First-principles data

We ran HSE06//r²SCAN+rVV10 on the removal of one surface atom as InCl3(g) on initially clean InP(110) with 8.2 adsorbed HCl molecules per nm² (lateral cell area of 1.47 nm²) (remark: not checked against measurements; a rebuilt layer, which a real surface needn't reach; an upper bound) and found that its removal energy at the easiest site found, with any ligands taken from the surface is 1.39 eV.

When the removal of one surface atom as AlI(g) on I-covered Al(100) at a coverage of 9.4 I atoms/nm², starting from the clean surface (lateral cell area of 1.27 nm²) is calculated with r²SCAN+rVV10 (remark: not checked against measurements; a rebuilt layer, which a real surface needn't reach; an upper bound), the removal energy at the easiest site found, with any ligands taken from the surface is 2.32 eV.